DFT results

rev-vdW-DF2 with spin-orbit coupling gives a 6-layer stack of WSe2 in AbA BcB CaC AbA BcB CaC stacking (sites lettered from the bottom, anions in capitals) (remark: not checked against measurements) a layer 5 contribution to the CBM (layers counted from the bottom) of 2 % and a layer 6 contribution to the CBM (layers counted from the bottom) of 0.00 %.
r2SCAN+rVV10 predicts that a 6-layer stack of BN in Ab Bc Ab Bc Ab Bc stacking (stacking notation starts at the bottom, capitals mark anions) (remark: not checked against measurements) has a layer 5 contribution to the CBM (layers counted from the bottom) of 12 % and a layer 6 contribution to the CBM (layers counted from the bottom) of 4 %.